Simulation summary

1. free-standing ZrO2 slab (parent phase: non-polar orthorhombic Pbcn, orientation: (001), cation layers: 8), indices defined for lattice constants 5.0, 5.6, 5.2 Å, nothing adsorbed: r²SCAN+rVV10 (remark: this method missed its lab check; the Pbcn crystal isn't quite a minimum; the film left that phase as it relaxed, and what it became depends on the search) cation layer 1–2 spacing change vs. bulk (layer 1 at surface, avg. of both sides) -13.0 %, cation layer 2–3 spacing change vs. bulk (layer 1 at surface, avg. of both sides) 7.3 %, cation layer 3–4 spacing change vs. bulk (layer 1 at surface, avg. of both sides) -11.1 %, cation layer 4–5 spacing change vs. bulk (layer 1 at surface, avg. of both sides) 7.0 %